Simulation summary

According to scalar-relativistic MP2, an isolated neutral Br–Hf atom pair (lowest state found, head-on (180° c.m. scattering), c.m. energies) (remark: not checked against measurements; lacks spin-orbit coupling, which matters here) has a minimum internuclear distance at a collision energy of 3 eV of 1.788 Å, a minimum internuclear distance at a collision energy of 10 eV of 1.641 Å, a minimum internuclear distance at a collision energy of 30 eV of 1.435 Å and a minimum internuclear distance at a collision energy of 100 eV of 1.161 Å.

According to ωB97M-V/C-PCM//B3LYP-D4, OH⁻ attack on cluster-modeled low-k organosilicate (SiF$_{3}$-CH$_{3}$) in water with Si-C bond rupture (no further explicit waters, etchant at 1 mol/L, associative path) (remark: this method missed its lab check; the change with temperature is unreliable; with so few waters the separated reactants lie too high, so the etchant seems too reactive) has a decadic logarithm of the Eyring–Polanyi rate per bond in s⁻¹ at 80 °C with etchant at 1 mol dm⁻³ of -9.8.

According to r²SCAN+rVV10, amorphous Al$_{2}$O$_{3}$ bearing 7.2 OH per nm², with adsorbed SiF$_{2}$ (molecular adsorption, coverage 0.90 nm⁻²) (remark: one small patch, and a learned potential made the glass; the surface is metastable, as it has a lower form; a bond of the surface opens) has a deformation energy of the surface of 0.37 eV, an adsorbate contribution to the deformation energy of 0.16 eV, an interaction energy of adsorbate and substrate frozen in their adsorbed geometries of -2.38 eV, a nonlocal dispersion contribution to the adsorption energy of -0.26 eV, an adsorption-induced change in zero-point energy of 0.05 eV and an ω$_{max}$ of the adsorbate (harmonic) of 744 cm-1.

According to r2SCAN, an In atom (bonded to 5 O and 1 H; to 6 O without the defect; 2.31 Å from the defect) at an O vacancy holding two H (charge 0; as two H on metals; the missing O was bonded to 2 In, 1 Ga and 1 Zn; nearest metals Ga at 1.8 Å, In at 2.2 Å, In at 2.3 Å, Zn at 2.3 Å and In at 3.6 Å) in amorphous InGaZnO$_{4}$ generated with a cooling rate of 270 K/ps (remark: not checked against measurements; a learned potential made the glass; with the core hole its sign may differ) has an initial-state chemical shift of the In 1s binding energy from its mean in the defect-free film of 0.60 eV and a ΔE$_{B}$(In 1s, initial state) with respect to the same site in the defect-free cell of 0.50 eV.

According to RPBE-D3//r²SCAN+rVV10, AlMe3 adsorbed on β-Si3N4(0001) with 6.0 F and 6.0 NH per nm² (coverage 0.67 per nm², intact) (remark: not checked against measurements; at best metastable, as a reacted form is lower in r2SCAN+rVV10) has an E$_{ad}$ with ½ E(Al2Me6) as the gas-phase reference of -0.17 eV.

According to r²SCAN+rVV10, the etch step *AlCl2 + Cl2(g) → *AlCl2-Cl + Cl (on 1 Al and 1 N) (Cl2 splitting its Cl-Cl bond; once the site has reacted with 2 Cl2) on bare AlN(10-10) (0.93 nm² cell) (remark: other bonds change too; the product is barely a minimum; the product isn't quite the equation's) has a zero-point energy correction to the reaction energy, from separated reactants to product of 0.02 eV.

At the PBEsol level, the ledge along [1$\bar{1}$0] on the (110)-oriented surface of Si$_{2}$W (C11b structure, unreconstructed, one layer high, from the vicinal (1 1 -1) surface with terraces 7.8 Å wide, third lowest-energy edge termination in PBEsol at midway chemical potentials, whose least coordinated atom is W with 5 neighbours, with 1 fewer Si atom per period than the crystal and its terraces would have) (remark: such dipoles came out smaller than the few measured ones) shows a step dipole moment per repeat unit (positive when it reduces the work function) of 0.392 D.

According to HSE06-D3(BJ)//r²SCAN+rVV10 with a CCSD(T) cluster correction, the etch step (*O)2SiF2 + CF4(g) → (*O)SiF3 + *OCF3 (CF4 breaking the Si-O back bond) on amorphous SiO2 with 4.1 F per nm² (at the Si that starts bonded to F at 1.56, F at 1.58, O at 1.60 and O at 1.61 Å, whose 1.61 Å bond breaks, 1.45 nm² cell) (remark: r2SCAN+rVV10 missed its lab check on barriers; one patch of a glass that a learned potential made; one site of one small amorphous model; the surface is metastable, as it has a lower form) has an activation barrier relative to the adsorbed reactants of 3.56 eV, an energy of the transition state with respect to the infinitely separated reactants of 3.34 eV, a back-reaction barrier of 3.21 eV and an overall forward barrier (maximum energy rise between any two states in reaction order) of 3.56 eV.

At the PBEsol ΔSCF on r²SCAN+rVV10 geometries level, an N atom (bonded to 3 C; one of 2 alike) of intact adsorbed 1,3-dimethylimidazol-2-ylidene on am-HfO$_{2}$ with a surface OH concentration of 6.7 per nm² (surface coverage 0.84 nm⁻²) (remark: its lab check passed, but had no case like this; one small patch, and a learned potential made the glass) shows a N 1s binding energy (referenced to the vacuum level of the adsorbate-free surface, calibrated to one measured line) of 405.74 eV.

At the transition-state theory on rev-vdW-DF2//r²SCAN+rVV10 level, the reaction HfCpCl3 → HfCl3* + C5H5* (HfCpCl3 = trichloro(cyclopentadienyl)hafnium) at a full inhibitor layer of aniline (bound by aniline → C6H6N* + ½ H2; 5.4 per nm²) on bare Cu(111) (1.48 nm² cell, gas at 10 Pa) (remark: not checked against measurements; a surface atom is drawn up, over an unknown barrier; from a constrained structure, not a true saddle; the final products' energy is unknown; with estimated vibrations) shows a log10(net TOF / s⁻¹) at 150 °C, without competing reactions of -35.7, a log10(net TOF / s⁻¹) at 250 °C, without competing reactions of -29.1 and a log10(net TOF / s⁻¹) at 350 °C, without competing reactions of -24.6.

According to transition-state theory on r²SCAN-D4//PBE0-D3(BJ), the gas-phase reaction AlMe2(vinyl) → AlHMe2 + C2H2 (remark: not checked against measurements; the saddle lies below the separated products) has a log10 of the HPL rate constant k∞ in s⁻¹ at 200 °C of -7.5, a log10 of the HPL rate constant k∞ in s⁻¹ at 300 °C of -3.8 and a log10 of the HPL rate constant k∞ in s⁻¹ at 400 °C of -1.3.

At the r²SCAN+rVV10 level, the reaction Al-O + NH3 → Al-NH2 + H-O of one molecule with one Al-O bond in glassy HfAl$_{2}$O$_{5}$ (single 1.8 Å bond picked for low TS energy, attacked Al 4-fold coordinated by O, leaving O 3-fold coordinated by Al with its other bonds at 120° and 131° to this one) (remark: not checked against measurements; a learned potential made the glass; other bonds change too; the search is unsure in glasses with a metal; includes a lasting rearrangement of the glass) shows a relative energy ΔE of the reactant complex (free gas + empty glass = 0) of 0.25 eV.

According to rev-vdW-DF2, Al(N(CH3)2)2(EtCp) adsorbed on Al/Ni-terminated NiAl(110) (remark: this method missed its lab check) has a chemisorption or physisorption energy (negative if bound) of -2.58 eV and an E$_{f}$ (vs. Al(s), CH$_{4}$(g), NH$_{3}$(g), H$_{2}$(g)) of 7.74 eV.

At the RPBE on r²SCAN+rVV10 geometries level, a lone In atom on a free-standing graphene membrane with a 21.8° tilt grain boundary consisting of pentagons and heptagons (remark: the same calculation in r2SCAN+rVV10 missed its lab check) shows a depth of the deepest binding site below the free-atom energy (positive if bound) of 0.94 eV, a saddle-point energy for passing through, measured from the free-atom limit of 7.69 eV, a relative energy of the deepest site (zero: adatom on pristine sheet) of -0.57 eV and an energy at the through-sheet saddle point with respect to an adatom on the defect-free sheet of 8.05 eV.

At the r²SCAN+rVV10 level, MoO2Cl2 adsorbed on hydroxylated bixbyite In2O3(111), with 3.4 bridging OH per nm² (coverage 0.56 per nm², intact) (remark: not checked against measurements; a bond of the surface opens) shows an E$_{slab}$+ads − E$_{slab}$ − E$_{ads}$,free of -2.81 eV.

At the scalar-relativistic MP2 level, an isolated neutral Zn–Zr atom pair (lowest electronic state found, relative to the separated-atom limit) (remark: not checked against measurements) shows a V(r = 0.9 Å) of 201.9 eV, a V(r = 1 Å) of 128.0 eV, a V(r = 1.1 Å) of 82.70 eV, a V(r = 1.2 Å) of 54.11 eV, a V(r = 1.3 Å) of 35.70 eV and a V(r = 1.4 Å) of 23.80 eV.

At the r²SCAN+rVV10 + transition-state theory with a kT/h prefactor level, a threefold-coordinated Ge with a dangling bond, bonded to two Ge and one Si, near the interface of SiO$_{2}$ on strain-relaxed Si$_{0.25}$Ge$_{0.75}$(001) (0.5 Å into the Si0.25Ge0.75 from interface 2, total charge 0, reaction: Ge• + H2 → Ge-H + H) (remark: one path at one site in one model; the released atom ends up bonded, not free; more than one step, with one saddle converged; the same calculation in HSE06 missed its lab check) shows a lg(k$_{f}$/s⁻¹), ZPE-corrected, at 125 °C of -4.0 and a lg(k$_{f}$/s⁻¹), ZPE-corrected, at 400 °C of 3.1.

At the RPBE//rev-vdW-DF2 level, N$_{2}$H$_{4}$* dissociation into NH$_{2}$NH* + H* on the Rh(111) surface at an acac coverage of 1.3 nm⁻² (1.57 nm² cell, acac: acetylacetonate) (remark: any barrier to entering the layer is left out) shows a TS energy vs. gas-phase reactant of 0.23 eV.

At the CCSD(T)//PBE0-D3(BJ) level, the gas-phase reaction TeH(tBu) → Te + isobutane (remark: not checked against measurements; spin-orbit coupling is treated only roughly) shows an enthalpy change of the reaction at 298 K of 76.5 kJ/mol.

According to CCSD(T)//ωB97X-D3(BJ), gaseous ScMe2 (name: dimethylscandium) (remark: not checked against measurements; spin-contaminated) has an EA (adiabatic) of 0.95 eV and a VDE (anion) of 0.96 eV.

At the r²SCAN+rVV10 level, initially bare Mo(110), after adsorbing 1.2 N per nm² (0.84 nm² cell) (remark: this method missed its lab check on level shifts) shows a WF of 4.77 eV and a work-function difference, modified minus unmodified surface of 0.11 eV.

At the r2SCAN level, N occupying the oxygen site in amorphous 1:1:4 In-Ga-Zn oxide (site: O, original coordination: 4 Zn (1.94, 1.99, 2.01, 2.02 Å)) (remark: a learned potential made the glass; not checked against measurements, and a related check on crystals missed; the RPA puts such levels lower in energy; one site in one model; may include the glass's own relaxation; includes a lasting rearrangement of the glass; in a larger cell the conduction band may take its electrons) shows a transition level ε(−/+) measured down from the CBM of 0.60 eV.

At the PBE0-D3(BJ) on r²SCAN+rVV10 geometries level, the reaction Si-CH3 + H2O → Si-OH + CH4 of one molecule with one Si-CH3 bond in hydrogenated amorphous silicon carbon nitride (SiCN:H) with 39 at.% H (model composition Si$_{36}$N$_{22}$C$_{28}$H$_{54}$) (3-bond average, typical sites) (remark: barely checked against measurements; the glass is a bond-switching model; probably about 0.2 eV too low, to judge by coupled cluster on molecules) shows a transition-state energy relative to the gas-phase molecule and pristine glass of 1.97 eV and an activation energy relative to the molecule's lowest-energy state next to the bond of 2.47 eV.

At the transition-state theory on RPBE//r²SCAN+rVV10 level, the reaction O-H* + SnI4 → O-SnI3* + HI (first ligand exchange) on hydroxylated β-Ga2O3(010), with 5.8 terminal OH and 5.8 bridging OH per nm² (1.37 nm² cell) (remark: r2SCAN+rVV10 missed its lab check on barriers; a higher saddle may lie on the way; the products lie above the transition state) shows a log10 of the number of barrier crossings per second per free site from the gas at 1 Torr, 200 °C of -15.6, a log10 of the number of barrier crossings per second per free site from the gas at 1 Torr, 300 °C of -12.9 and a log10 of the number of barrier crossings per second per free site from the gas at 1 Torr, 400 °C of -11.0.